Simulation summary

Within GGA-PBEsol, the P(i)[0] defect in LaHfP2 in No. 166 (28-atom cell, chemical potentials of the pure elements) is found to have a defect formation energy of 2.52 eV.